Computed values

At the HSE06 with spin-orbit coupling level, monoclinic BaN6 (P21/m) shows an E_g,dir − E_g (HSE06+SOC) of 0.00 eV and an E_g(HSE06) − E_g(HSE06+SOC) of 0.00 eV.
At the HSE06 with spin-orbit coupling level, tetragonal Ga2Se5 (I4/m) shows an E_g,dir − E_g (HSE06+SOC) of 0.05 eV and an E_g(HSE06) − E_g(HSE06+SOC) of 0.03 eV.
According to HSE06 with spin-orbit coupling, trigonal SrSiTeO6 (P312) has an E_g,dir − E_g (HSE06+SOC) of 0.18 eV and an E_g(HSE06) − E_g(HSE06+SOC) of 0.00 eV.
According to HSE06 with spin-orbit coupling, Ba4Hf3O10 (I4/mmm) has an E_g,dir − E_g (HSE06+SOC) of 0.04 eV and an E_g(HSE06) − E_g(HSE06+SOC) of 0.02 eV.
According to HSE06 with spin-orbit coupling, monoclinic SbS2 (C2/m) has an E_g,dir − E_g (HSE06+SOC) of 0.33 eV and an E_g(HSE06) − E_g(HSE06+SOC) of 0.03 eV.
At the HSE06 with spin-orbit coupling level, orthorhombic Y4O4S3 (Amm2) shows an E_g,dir − E_g (HSE06+SOC) of 0.00 eV and an E_g(HSE06) − E_g(HSE06+SOC) of 0.00 eV.
According to HSE06 with spin-orbit coupling, alpha-ZnP2O6 has an E_g,dir − E_g (HSE06+SOC) of 0.05 eV and an E_g(HSE06) − E_g(HSE06+SOC) of 0.00 eV.
At the HSE06 with spin-orbit coupling level, triclinic PbLi3KO4 (P-1) shows an E_g,dir − E_g (HSE06+SOC) of 0.09 eV and an E_g(HSE06) − E_g(HSE06+SOC) of -0.01 eV.